Formula & Symmetry & Case & Theory & Remark & Result \\
\hline
dissociation of adsorbed SiHCl₃ into adsorbed SiCl₃ and H on the N-covered, Si-terminated Mo₃Si(110) surface (11.8 N nm⁻²) & - & cell cross-section 1.35 nm^2 & rev-vdW-DF2 & this method missed its lab check on clean surfaces' barriers; the layer has a lower arrangement that the search missed; the surface itself rearranges; counts from the reactant's rearranged layer; may include a further rebuilding of the surface; it binds differently on the clean surface; the clean surface's value is doubtful & change in apparent activation energy relative to the clean surface, both measured from the gas phase 0.55 eV \\
Mo & #229 & vacancy-mediated K diffusion, Mo-site substitutional–vacancy pair, vacancy also on the Mo site & r²SCAN & - & Q_B(K, TS) from Bader charge analysis 0.42 e; μ(K) at the transition state 0 Bohr magnetons; relaxation volume ΔV_rel at the transition state 1.4 Å^3; shortest K–Mo separation in the transition-state geometry 2.75 angstrom \\
one H atom captured in an O vacancy in a-InSnZnO_x (In:Sn:Zn = 4:1:1) & - & total charge +1, r(H–In) = 1.91 Å, r(H–Sn) = 1.96 Å, r(H···O) = 2.28 Å to the nearest O & r²SCAN & a learned potential made the glass; this method's wavenumbers just missed their lab check & frequency of the highest harmonic H mode 1400 1/cm; net atomic charge of H from Bader analysis -0.46 e \\
cubic diamond (C) & - & Pd_C center, charge +1, spin 1/2, about C3v symmetry, nucleus: C with 4 C at 1.52 to 1.55 Å, 5.44 Å from the atom with the most spin, mean of 3 alike & DD-PBE0 on HSE06 geometries & - & isotropic ¹³C hyperfine coupling constant 7.20 MHz; ¹³C anisotropic hyperfine parameter b (A∥ = a + 2b) 1.01 MHz; net unpaired spin inside the atomic Voronoi polyhedron 0.007 electrons \\